Computed values

| Crystal | Case | Functional | Remark | Result |
|---|---|---|---|---|
| a-Al₂O₃ (7.2 OH/nm²) | surface O atom (bonded to H and Al, and to Si of the adsorbate; 0.1 Å below the adsorbate-free surface's top heavy atom) beside intact adsorbed SiCl4, coverage 0.90 per nm² | r2SCAN ΔSCF on r2SCAN+rVV10 geometries | its lab check passed, but had no case like this; one small patch, and a learned potential made the glass; the surface is metastable, as it has a lower form; a bond of the surface opens | O 1s core ionization energy (relative to the vacuum level of the surface with no adsorbate, calibrated using one experimental peak) 538.83 eV; O 1s chemical shift referenced to the substrate's own O 1s line 2.80 eV; initial-state contribution to the O 1s core-level shift relative to the substrate peak 2.24 eV; screening component of the substrate-referenced oxygen 1s binding-energy shift 0.56 eV |
| hydroxylated monoclinic HfO2(-111), with 2.3 terminal OH and 2.3 bridging OH per nm² | O atom (bonded to N, and to Hf of the surface) of intact adsorbed N2O, coverage 0.76 per nm² | PBEsol ΔSCF on r2SCAN+rVV10 geometries | its lab check passed, but had no case like this; less sure, as electrons probably drifted into a level that the hole pulls down | O 1s core ionization energy (relative to the vacuum level of the surface with no adsorbate, calibrated using one experimental peak) 540.65 eV; O 1s chemical shift referenced to the substrate's own O 1s line 5.30 eV |
| α-cristobalite SiO2(101) with 4.9 single silanols per nm² | O atom (in C6H19GaHfN3O2; bonded to Ga and Hf) of the adsorbed product of the step Ga-O-H* + Hf(NMe2)4 → Ga-O-Hf(NMe2)3* + HNMe2 (earlier: GaMe3 binds at O-H and loses Me as CH4, then H2O replaces the grafted group's Me with OH, releasing CH4 (twice)), coverage 0.61 per nm² | PBEsol ΔSCF on r2SCAN+rVV10 geometries | its lab check passed, but had no case like this; the product may have lower forms | O 1s core ionization energy (relative to the vacuum level of the surface with no adsorbate, calibrated using one experimental peak) 536.14 eV; O 1s chemical shift referenced to the substrate's own O 1s line -1.81 eV |